Calculated properties

Q: What does r2SCAN give for tetragonal OSiY [P4/nmm, No. 129]?
A: The total magnetic moment per atom is 0.00 μ_B/atom.

Task: estimate the r2SCAN result for interstitial N in Pt2Ge3 [Pnma].
Answer: binding energy E$_{b}$ of one inserted N atom -1.57 eV, volume occupied by a single inserted N atom 6.2 Å3 and change in total magnetic moment of the cell on adding one N atom 0.00 Bohr magnetons

When Sc2Se3 (Fddd) is measured, the band gap is 2.13 eV.
Task: estimate the HSE06 result for Sc2Se3 [Fddd].
Answer: theoretical band gap 1.38 eV

Q: What does r2SCAN give for CoAs2 [P21/c]?
A: The elongation of the equilibrium morphology is 1.06, the Wulff shape flatness is 1.19, the fraction of the Wulff shape covered by the predominant {hkl} family is 24 %, the area-averaged γ of the equilibrium crystal shape (ECS) is 1.31 J/m2, the ΔE$_{f}$ (5 nm particle) is -0.112 eV per atom and the Wulff crystal sphericity is 0.91.